First-principles data

Task: estimate the rev-vdW-DF2//r2SCAN+rVV10 result for the reaction Ru(HCOO)* → Ru(HCOO)(g) at the added Ru atom (originally bonded to 3 Ru) on Ru(0001) with an adatom (1.57 nm² cell) (remark: not checked against measurements; its electronic state is in doubt).
Answer: etch product desorption energy 5.69 eV

Task: estimate the HSE06 (partly with r2SCAN force constants) + T-matrix and Boltzmann transport result for Mn_Si in 3C-silicon carbide (space group No. 216) (net charge: +1, unpaired electrons: 2, free-carrier scattering omitted) (remark: the same calculation in r2SCAN missed its lab check on dopants that give free carriers; the defect's scattering is probably a little low; leaves out scattering by the defect's spin or reorientation; may not be converged in the phonon mesh; from a small supercell, whose images affect the defect strongly).
Answer: lattice thermal conductivity at 300 K for a defect concentration of 1 × 10¹⁷ cm⁻³ 540 W/m·K, κ_L at 300 K with 1 × 10¹⁸ defects/cm³ 529 W/m·K, κ_lat(300 K) at a defect concentration of 1×10¹⁹ cm⁻³ 459 W/m·K, lattice thermal conductivity at 300 K for a defect concentration of 1 × 10²⁰ cm⁻³ 281 W/m·K and lattice thermal conductivity (LTC) with 1 × 10^21 defects/cm^3 at T = 300 K 130 W/m·K

Task: estimate the r2SCAN-D4//ωB97X-D3(BJ) result for gaseous Nb(OH)4 (name: tetrahydroxoniobium) (remark: not checked against measurements).
Answer: IE_v 6.69 eV, ionization energy (adiabatic) 5.69 eV, adiabatic EA 0.26 eV and anion vertical electron detachment energy (VEDE) 0.94 eV

Q: What does r2SCAN on HSE06 geometries give for Cu_Si in silicon (charge -2, spin 1/2, about Cs symmetry, nucleus: Si with 4 Si at 2.36 to 2.37 Å, 5.72 Å from the atom with the most spin, mean of 2 alike) (remark: the isotropic part lacks core polarization)?
A: The ²⁹Si isotropic hf coupling (A_xx + A_yy + A_zz)/3 is -30.8 MHz and the axial spin-dipolar term b of the ²⁹Si A-tensor (A∥ = a_iso + 2b) is -4.23 MHz.

Task: estimate the optB88-vdW//r2SCAN+rVV10 result for the reaction Ru(PhEt)(Et-chd) → Ru(PhEt)* + Et-chd (Ru(PhEt)(Et-chd) = (1-ethyl-1,4-cyclohexadiene)(ethylbenzene)ruthenium) at a full inhibitor layer of (dimethylamino)trimethylsilane (bound by SiMe3(NMe2) + H* → SiC3H9* + C2H7N; 2.8 per nm²) on a-SiO₂ with an OH site density of 4.1 sites/nm² (supercell area of 1.45 nm²) (remark: not checked against measurements; a higher saddle may lie on the way; from a constrained structure, not a true saddle; one patch of a glass that a learned potential made; the constraint may raise the top; the slab has a lower form; the top is only rough).
Answer: transition-state level, with the zero of energy at the separated reactants 3.16 eV and shift of the transition-state energy by the inhibitor, inhibited less uninhibited surface, each at its best site 3.19 eV

Task: estimate the CCSD(T)//ωB97X-D3(BJ) result for the gas-phase electron–CCl₂I collision process yielding the CCl₂⁺ fragment ion, a neutral I atom and 2 free electrons (remark: not checked against measurements).
Answer: 0 K thermochemical limit for the reaction 10.77 eV

Q: What does PBEsol at r2SCAN's lattice give for a nearest-neighbor V_As–Hᵢ pair in CuAu-I ordered InGaAs₂ (mostly random alloy modeled as a (001) monolayer superlattice of In and Ga, 0 charge state, Cs point symmetry) (remark: the structure may be metastable in r2SCAN)?
A: The length of the H–Ga bond at the defect center in a supercell of 64 lattice sites with single-k-point sampling is 1.591 Å.

Task: estimate the r2SCAN result for an O atom (bonded to 4 In; 3.87 Å from the defect) at an O vacancy (charge 0; the missing O was bonded to 2 In, 1 Ga and 1 Zn; nearest metals In at 1.4 Å, Ga at 1.7 Å, Zn at 2.5 Å, In at 2.5 Å and In at 3.7 Å) in amorphous oxide with a metal composition of In:Ga:Zn = 3:1:1 (remark: not checked against measurements; a learned potential made the glass; with the core hole its sign may differ).
Answer: initial-state O 1s core-level binding energy shift relative to the O average in the defect-free film 0.18 eV and initial-state O 1s core-level shift (CLS) from the same atom's binding energy in the pristine structure 0.34 eV

Task: estimate the rev-vdW-DF2//r2SCAN+rVV10 result for the reaction EtOH → C2H5O* + H* (by C-H scission; EtOH = ethanol) on bare (111) face of copper (supercell area of 0.88 nm²) (remark: not checked against measurements).
Answer: reaction energy with the products still adsorbed and the surface annealed, referenced to the separated reactants 0.48 eV

Q: What does HSE06 (relaxed in HSE06) give for O_i in low-density a-InGaZnO₄ (ρ = 4.75 g/cm³) (site with a peroxide configuration at q = 0, O–Ga bonds of 1.90 and 1.95 Å on one O, O–Zn of 2.07 Å and O–In of 2.33 Å on the other) (remark: a learned potential made the glass; not checked against measurements, and a related check on crystals missed; one site in one model)?
A: The defect correlation energy U_eff is -0.32 eV.

Q: What does r2SCAN on r2SCAN+rVV10 geometries give for a C atom (in C8H24N4Ta; bonded to 3 H and N; C-N 1.46 Å) of reacted Ta(NMe2)5 (split into C8H24N4Ta (on W) and C2H6N (on W)) on adsorbate-free W (110) facet (adsorbed at a surface density of 0.88 × 10¹⁴ per cm²) (remark: other products may be lower)?
A: The atoms-in-molecules (AIM) charge on C in the ground state is 0.35 e, the QTAIM charge of C in the presence of the core hole, including the hole's charge is -0.75 e and the core-hole-induced increase in the adsorbate's Bader electron count (overestimates CT) is 0.61.

Q: What does HSE06 on r2SCAN geometries give for an O atom (bonded to 2 In, 1 Ga and 1 Zn; 3.62 Å from the defect) at interstitial H (charge +1; as a hydroxyl; nearest metals Zn at 2.5 Å, Zn at 2.6 Å, In at 2.6 Å, In at 2.6 Å and In at 2.8 Å) in amorphous In-Ga-Zn oxide (In:Ga:Zn = 5:1:6) (remark: such values missed their lab check; a learned potential made the glass; the sign means little, as η is near 1)?
A: The C_Q(¹⁷O) is -2.44 MHz.

Task: estimate the rev-vdW-DF2//r2SCAN+rVV10 result for SiCl4 adsorbed on amorphous Si3N4 with 4.3 NH2 and 4.3 NH per nm² (coverage 0.86 per nm², intact) (remark: not checked against measurements; one small patch, and a learned potential made the glass; the surface is metastable, as it has a lower form; a bond of the surface opens).
Answer: adsorbate binding energy E_b (more negative = stronger binding) -0.90 eV

Q: What does PBEsol on HSE06 geometries give for a nearest-neighbor V_Ge–Oᵢ pair in germanium (at the measured lattice, charge -1, spin 1/2, about Cs symmetry, nucleus: Ge with 3 Ge at 2.46 to 2.55 Å, with the most spin) (remark: probably depends on the cell's size; sensitive to the k-mesh; the isotropic part lacks core polarization)?
A: The isotropic ⁷³Ge hyperfine constant is -131 MHz and the ⁷³Ge axial hyperfine parameter b (defined by A∥ = a + 2b) is -4.64 MHz.

Task: estimate the r2SCAN result for tetragonal HfO₂:Lu,Nb (P42/nmc, 3.12% Lu and 3.12% Nb relative to all cations) (σ = 0, single SQS configuration, Hf₃₀LuNbO₆₄) (remark: not checked against measurements).
Answer: pseudocubic short-axis length 5.062 Å, median of the three pseudocubic lattice parameters 5.066 Å and longest pseudocubic lattice constant 5.209 Å

Task: estimate the transition-state theory with Eckart tunneling on r2SCAN-D4//ωB97X-D3(BJ) result for the ligand redistribution MoF₆(g) + AlH(CH₃)₂(g) → MoHF₅(g) + Al(CH₃)₂F(g) (remark: not checked against measurements; overstated, as the saddle lies below the reactants; the pair may be trapped as a complex).
Answer: log₁₀[k_∞(100 °C)/(cm³ molec⁻¹ s⁻¹)] -12.5, log₁₀[k_∞(200 °C)/(cm³ molec⁻¹ s⁻¹)] -12.8, log₁₀[k_∞(300 °C)/(cm³ molec⁻¹ s⁻¹)] -13.0 and log₁₀[k_∞(400 °C)/(cm³ molec⁻¹ s⁻¹)] -13.1

Q: What does RPBE give for 3-atom gold cluster on the (111) surface of platinum (lowest-energy isomer identified, without surface reaction) (remark: the same calculation in r2SCAN+rVV10 missed its lab check)?
A: The average adatom–adatom binding energy per atom of the cluster, isolated-adatom reference (positive = attractive) is 0.06 eV, the energy to remove one atom from the cluster as an isolated adatom is 0.12 eV, the E_f/atom, referenced to the bulk metal is 0.08 eV and the cluster binding energy per atom with respect to atoms in vacuum (> 0 if bound) is 2.37 eV.

Task: estimate the rev-vdW-DF2 result for the Cu(OAc) crystal (chain compound of P21/m symmetry, 4 formula units per primitive unit cell) (remark: this method missed its lab check on differences between like compounds; melting and decomposition are ignored; this method overstates metal-organics' vapor pressures, on average over tenfold; a free molecule has an imaginary mode; this functional's sublimation energies depend on the pseudopotentials).
Answer: log10 of the vapor pressure in Pa at 25 °C -5.8, log10 of the vapor pressure in Pa at 150 °C 0.5, log10 of the vapor pressure in Pa at 200 °C 2.1, log10 of the vapor pressure in Pa at 250 °C 3.3 and T_sub(P_vap = 1 Torr) 475 K

Q: What does PBEsol give for randomly placed Ir vacancies in Al₃Ir (space group No. 194) (c = 6.2/100 per lattice site, or 25% relative to Ir sites only) (remark: the perfect host distorts too; many defects may have changed form on relaxing)?
A: The closest Ir···Ir contact is 3.98 Å, the minimum Ir–Al nearest-neighbor distance is 2.40 Å and the closest Al···Al contact is 2.51 Å.

Q: What does RPBE give for a single Cu adatom on Mo(110) covered by one pseudomorphic W layer (remark: not checked against measurements; the added element's arrangement is assumed)?
A: The hopping diffusion barrier E_hop along the lowest-barrier direction is 0.270 eV.

Q: What does LAK ΔSCF on r2SCAN geometries give for an O atom (bonded to 1 Ti at 2.07 Å and 3 Zr at 2.11 to 2.16 Å; 2.0 Å into the amorphous ZrO2 from the electrode's outer plane) in a stack of TiN(001)/a-ZrO₂/TiN(001) stack (remark: atoms' shifts narrowly missed their lab check; one small model of the interface; the stack has a lower, rebuilt form; the oxide's binding energies are probably too high)?
A: The O 1s BE (vs. E_F, calibrated to one measured line) is 531.05 eV.

Q: What does PBEsol give for Ta(110) under 1.5% of biaxial tension?
A: The work function Φ is 4.83 eV.

Task: estimate the ωB97M-V/SMD//B3LYP-D4 with no outer waters result for aqueous [Co(CN)(H2O)5]⁺ (octahedral, quartet, ligand bound by 1 C; ligand, in any protonation state: cyanide).
Answer: IAO-derived charge on the cobalt atom 1.39 e, CN ligand charge (IAO) -0.81 e, average IAO charge per water ligand 0.08 e, partial charge on the most positive H atom from intrinsic atomic orbital analysis 0.434 e and Co spin population 2.79

Task: estimate the ωB97M-V//ωB97X-D3(BJ) result for the gas-phase ligand exchange RhCl(PF3)2 + Si2H6 → RhH(PF3)2 + SiH3SiH2Cl (remark: not checked against measurements).
Answer: molar reaction enthalpy Δ_rH at T = 298 K 5.1 kJ mol⁻¹, ΔG of reaction at 100 °C and 1 bar -2.8 kJ mol⁻¹, ΔG of reaction at 200 °C and 1 bar -5.2 kJ mol⁻¹, ΔG of reaction at 300 °C and 1 bar -7.8 kJ mol⁻¹ and ΔG of reaction at 400 °C and 1 bar -10.3 kJ mol⁻¹